Simulation summary

| compound | space group | system | method | remark | calculated band gap E_g [eV] |
|---|---|---|---|---|---|
| SnNiMn (110) | F-43m | film 6.1 angstroms in thickness | HSE06 hybrid DFT | - | 0.00 |
| BSe (boron monoselenide) | R-3m | - | HSE12 | - | 2.97 |
| GeI2 (germanium diiodide) | P-3m1 | nanosheet, layer number N = 1 | HSE06 hybrid DFT | - | 2.83 |
| CdPb2SSe2 (110) | I4mm | film 11.9 angstroms in thickness | DFT-LDA | - | 0.39 |
| Ti2Hf2P5 | C2/m | - | HSE06 hybrid DFT | - | 0.00 |
| Cu2TeSe3 | Cc | (010) surface, 11.4 Å film | DFT (PBEsol) | - | 0.30 |
| Cd5OS4 (100) | I-4m2 | film 4.1 angstroms in thickness | r2SCAN meta-GGA | doubtful: the cells may differ in a second way, such as a distortion that only some of them made, so their differences needn't come from the stated change | 1.87 |
| Zr2MoRh | Fm-3m | (110) surface, 4.6 Å film | r2SCAN meta-GGA | - | 0.00 |